{"compound": "Sc2Ti2BiSb", "space_group": "I4mm", "method": "r²SCAN", "Sc 3d contribution to N(EF) in states per eV per Sc atom": 0.90, "Ti 3d contribution to N(EF) in states per eV per Ti atom": 0.83, "Bi 6s contribution to N(EF) in states per eV per Bi atom": 0.002, "Bi 6p contribution to N(EF) in states per eV per Bi atom": 0.055, "Sb 5s contribution to N(EF) in states per eV per Sb atom": 0.002, "Sb 5p contribution to N(EF) in states per eV per Sb atom": 0.054}
{"compound": "Co1 La8 Pd2 Rh1", "space_group": "P2/m", "method": "r²SCAN", "La 5d contribution to N(EF) in states per eV per La atom": 0.88, "La 4f contribution to N(EF) in states per eV per La atom": 0.085, "Co 3d contribution to N(EF) in states per eV per Co atom": 0.25, "Rh 4d contribution to N(EF) in states per eV per Rh atom": 0.12, "Pd 4d contribution to N(EF) in states per eV per Pd atom": 0.10}
{"compound": "Fe3 Mo6 N2 Pt1", "space_group": "P2₁", "method": "r²SCAN", "Mo 4d contribution to N(EF) in states per eV per Mo atom": 0.56, "Fe 3d contribution to N(EF) in states per eV per Fe atom": 0.78, "Pt 5d contribution to N(EF) in states per eV per Pt atom": 0.26, "N 2p contribution to N(EF) in states per eV per N atom": 0.069}
{"compound": "Fe2 Ge2 Tm1", "space_group": "I4/mmm", "method": "r²SCAN", "Tm 5d contribution to N(EF) in states per eV per Tm atom": 0.34, "Fe 3d contribution to N(EF) in states per eV per Fe atom": 0.40, "Ge 4s contribution to N(EF) in states per eV per Ge atom": 0.016, "Ge 4p contribution to N(EF) in states per eV per Ge atom": 0.15}
{"compound": "Ag2 Au9 Zn1", "space_group": "P4/mmm", "method": "r²SCAN", "Ag 4d contribution to N(EF) in states per eV per Ag atom": 0.035, "Au 5d contribution to N(EF) in states per eV per Au atom": 0.097, "Zn 3d contribution to N(EF) in states per eV per Zn atom": 0.004}
{"compound": "Ag1 Ba2 O6 Ru1", "space_group": "Pmmn", "method": "r²SCAN", "Ag 4d contribution to N(EF) in states per eV per Ag atom": 0.33, "Ba 5d contribution to N(EF) in states per eV per Ba atom": 0.040, "Ru 4d contribution to N(EF) in states per eV per Ru atom": 0.93, "O 2p contribution to N(EF) in states per eV per O atom": 0.27}
{"compound": "inverse Heusler Fe₂RhSi", "method": "r²SCAN", "Fe 3d contribution to N(EF) in states per eV per Fe atom": 0.35, "Rh 4d contribution to N(EF) in states per eV per Rh atom": 0.40, "Si 3p contribution to N(EF) in states per eV per Si atom": 0.21}
{"compound": "Mn1 Rh1 Zn6", "space_group": "P6̄m2", "method": "r²SCAN", "Mn 3d contribution to N(EF) in states per eV per Mn atom": 0.42, "Rh 4d contribution to N(EF) in states per eV per Rh atom": 0.52, "Zn 3d contribution to N(EF) in states per eV per Zn atom": 0.008}
{"compound": "SrPt2SnSb", "space_group": "P21/m", "method": "r²SCAN", "Sr 4d contribution to N(EF) in states per eV per Sr atom": 0.30, "Pt 5d contribution to N(EF) in states per eV per Pt atom": 0.28, "Sn 5s contribution to N(EF) in states per eV per Sn atom": 0.055, "Sn 5p contribution to N(EF) in states per eV per Sn atom": 0.52, "Sb 5s contribution to N(EF) in states per eV per Sb atom": 0.078, "Sb 5p contribution to N(EF) in states per eV per Sb atom": 0.34}
{"compound": "PrPdSb2", "space_group": "P4/nmm", "method": "r2SCAN+rVV10", "Pr 5d contribution to N(EF) in states per eV per Pr atom": 0.70, "Pd 4d contribution to N(EF) in states per eV per Pd atom": 0.52, "Sb 5s contribution to N(EF) in states per eV per Sb atom": 0.030, "Sb 5p contribution to N(EF) in states per eV per Sb atom": 0.55}
{"compound": "Ti3CuAl2N", "space_group": "Fd-3m", "method": "r²SCAN", "Ti 3d contribution to N(EF) in states per eV per Ti atom": 1.20, "Cu 3d contribution to N(EF) in states per eV per Cu atom": 0.16, "Al 3p contribution to N(EF) in states per eV per Al atom": 0.19, "N 2p contribution to N(EF) in states per eV per N atom": 0.066}
{"compound": "Ba2 Ni1 O6 Ru1", "space_group": "R3̄m", "method": "r2SCAN+U", "Ba 5d contribution to N(EF) in states per eV per Ba atom": 0.091, "Ni 3d contribution to N(EF) in states per eV per Ni atom": 0.21, "Ru 4d contribution to N(EF) in states per eV per Ru atom": 2.19, "O 2p contribution to N(EF) in states per eV per O atom": 0.60}
{"compound": "Ba10 Cu5 O17", "space_group": "P1̄", "method": "r²SCAN", "Ba 5d contribution to N(EF) in states per eV per Ba atom": 0.031, "Cu 3d contribution to N(EF) in states per eV per Cu atom": 0.54, "O 2p contribution to N(EF) in states per eV per O atom": 0.29}
{"compound": "Co4 Cr1 Ni1", "space_group": "P4/mmm", "method": "r²SCAN", "Cr 3d contribution to N(EF) in states per eV per Cr atom": 1.32, "Co 3d contribution to N(EF) in states per eV per Co atom": 0.73, "Ni 3d contribution to N(EF) in states per eV per Ni atom": 0.64}
{"compound": "Ag1 Ge2 Y6", "space_group": "P6̄2m", "method": "r²SCAN", "Y 4d contribution to N(EF) in states per eV per Y atom": 0.57, "Ag 4d contribution to N(EF) in states per eV per Ag atom": 0.036, "Ge 4s contribution to N(EF) in states per eV per Ge atom": 0.004, "Ge 4p contribution to N(EF) in states per eV per Ge atom": 0.065}
{"compound": "Ba1 Ga2 Ir2", "space_group": "Fddd", "method": "r²SCAN", "Ba 5d contribution to N(EF) in states per eV per Ba atom": 0.035, "Ir 5d contribution to N(EF) in states per eV per Ir atom": 0.044, "Ga 4s contribution to N(EF) in states per eV per Ga atom": 0.005, "Ga 4p contribution to N(EF) in states per eV per Ga atom": 0.051}
{"compound": "Ba2 Ge3 Pd4 Sb1", "space_group": "P4̄m2", "method": "r²SCAN", "Ba 5d contribution to N(EF) in states per eV per Ba atom": 0.49, "Pd 4d contribution to N(EF) in states per eV per Pd atom": 0.29, "Ge 4s contribution to N(EF) in states per eV per Ge atom": 0.055, "Ge 4p contribution to N(EF) in states per eV per Ge atom": 0.70, "Sb 5s contribution to N(EF) in states per eV per Sb atom": 0.025, "Sb 5p contribution to N(EF) in states per eV per Sb atom": 0.44}
{"compound": "Ag6In3Ga2", "space_group": "P-1", "method": "r²SCAN", "Ag 4d contribution to N(EF) in states per eV per Ag atom": 0.045, "In 5s contribution to N(EF) in states per eV per In atom": 0.11, "In 5p contribution to N(EF) in states per eV per In atom": 0.36, "Ga 4s contribution to N(EF) in states per eV per Ga atom": 0.079, "Ga 4p contribution to N(EF) in states per eV per Ga atom": 0.32}
{"compound": "Ni1 Sc1 Si2", "space_group": "Cmcm", "method": "r²SCAN", "Sc 3d contribution to N(EF) in states per eV per Sc atom": 0.62, "Ni 3d contribution to N(EF) in states per eV per Ni atom": 0.30, "Si 3p contribution to N(EF) in states per eV per Si atom": 0.18}
{"compound": "Ag6(BO4)(SO4)", "space_group": "I41/amd", "method": "r²SCAN", "Ag 4d contribution to N(EF) in states per eV per Ag atom": 0.33, "B 2p contribution to N(EF) in states per eV per B atom": 0.003, "S 3p contribution to N(EF) in states per eV per S atom": 0.010, "O 2p contribution to N(EF) in states per eV per O atom": 0.27}
{"compound": "Pt12 Ti1 Y3", "space_group": "P4/mmm", "method": "r²SCAN", "Y 4d contribution to N(EF) in states per eV per Y atom": 0.18, "Ti 3d contribution to N(EF) in states per eV per Ti atom": 0.37, "Pt 5d contribution to N(EF) in states per eV per Pt atom": 0.61}
{"compound": "Fe1 Ni1", "space_group": "C2/m", "method": "r²SCAN", "Fe 3d contribution to N(EF) in states per eV per Fe atom": 0.67, "Ni 3d contribution to N(EF) in states per eV per Ni atom": 0.58}
{"compound": "Ba1 Ga2 Ge2", "space_group": "Cmcm", "method": "r²SCAN", "Ba 5d contribution to N(EF) in states per eV per Ba atom": 0.068, "Ga 4s contribution to N(EF) in states per eV per Ga atom": 0.014, "Ga 4p contribution to N(EF) in states per eV per Ga atom": 0.11, "Ge 4s contribution to N(EF) in states per eV per Ge atom": 0.019, "Ge 4p contribution to N(EF) in states per eV per Ge atom": 0.086}
{"compound": "Ca2Sc4P3O2", "space_group": "I4/mmm", "method": "r²SCAN", "Ca 3d contribution to N(EF) in states per eV per Ca atom": 0.22, "Sc 3d contribution to N(EF) in states per eV per Sc atom": 0.82, "P 3p contribution to N(EF) in states per eV per P atom": 0.049, "O 2p contribution to N(EF) in states per eV per O atom": 0.049}